Calculated properties

DFT-PBEsol run on rock-salt NbC (Fm3̄m), (001) surface plane, t_film = 11.1 Å finished: mean distance to the closest neighbouring atom = 2.166 Å, film thickness (nucleus to nucleus) = 8.987 Å, shortest interatomic distance d_min = 2.083 Å